Calculated properties

At the r²SCAN level, V_O–2F complex near the interface of a-SiO₂ on a-InGaZnO₄ (depth in a-InGaZnO₄ = 0.8 Å, relative to interface 1) (remark: one site in one model; shallow levels aren't counted; includes a wider rearrangement of the stack) shows a stable charge with the Fermi level at the VBM of amorphous InGaZnO4 of 2 e and a stable charge with the Fermi level at the CBM of amorphous InGaZnO4 of 0.00 e.